Simulation summary

Within B2GP-PLYP-D3(BJ)//ωB97X-D3(BJ), the gas-phase dissociation HfCpMe → HfCp + CH3 (remark: not checked against measurements; spin-contaminated) is found to have a BDE(0 K) of 3.08 eV.

Within B2GP-PLYP-D3(BJ)//ωB97X-D3(BJ), the gas-phase dissociation CoCp → Co + Cp (remark: not checked against measurements) is found to have a BDE(0 K) of 2.99 eV.

Within r2SCAN-D4//ωB97X-D3(BJ), the removal of one iodine atom from an isolated SiHFClI molecule to leave SiHFCl (remark: not checked against measurements) is found to have a BDE(0 K) of 3.16 eV.

the gas-phase dissociation Sn(dmamp) → Sn + dmamp (dmamp: 1-dimethylamino-2-methyl-2-propoxo) was studied in ωB97M-V//ωB97X-D3(BJ) (remark: not checked against measurements; an atom's spin-orbit lowering may be too small), where its BDE(0 K) equals 3.72 eV.

Within CCSD(T)//ωB97X-D3(BJ), the gas-phase dissociation Zn(allyl)2 → Zn(allyl) + allyl (remark: not checked against measurements) is found to have a BDE(0 K) of 2.50 eV.

Within B2GP-PLYP-D3(BJ)//ωB97X-D3(BJ), the gas-phase dissociation SnH3(NCO) → SnH2(NCO) + H (remark: not checked against measurements) is found to have a BDE(0 K) of 3.08 eV.

the gas-phase dissociation Ru(EtCp)(dmpd) → Ru(dmpd) + EtCp (dmpd: 2,4-dimethylpentadienyl) was studied in r2SCAN-D4//ωB97X-D3(BJ) (remark: not checked against measurements), where its BDE(0 K) equals 5.20 eV.

the gas-phase dissociation BMe2(PH3) → BMe(PH3) + CH3 was studied in B2GP-PLYP-D3(BJ)//ωB97X-D3(BJ) (remark: not checked against measurements; a ground state's spin is unsure), where its BDE(0 K) equals 3.88 eV.

Within CCSD(T)//ωB97X-D3(BJ), the removal of one chlorine atom from an isolated NbCl5 molecule to leave NbCl4 (remark: not checked against measurements) is found to have a BDE(0 K) of 2.88 eV.

C2F5CH=CH2(g) dissociating to CF3CFCHCH2(g) and F(g) (parent molecule: 3,3,4,4,4-pentafluoro-1-butene) was studied in PBE0-D3(BJ)//ωB97X-D3(BJ) (remark: not checked against measurements), where its BDE(0 K) equals 4.18 eV.

Within B2GP-PLYP-D3(BJ)//ωB97X-D3(BJ), the removal of one chlorine atom from an isolated Mo(CF3)Cl5 molecule to leave Mo(CF3)Cl4 (remark: not checked against measurements) is found to have a BDE(0 K) of 1.74 eV.

Within ωB97M-V//ωB97X-D3(BJ), the gas-phase dissociation CuCp(thf) → CuCp + THF (thf: tetrahydrofuran) (remark: not checked against measurements) is found to have a BDE(0 K) of 1.05 eV.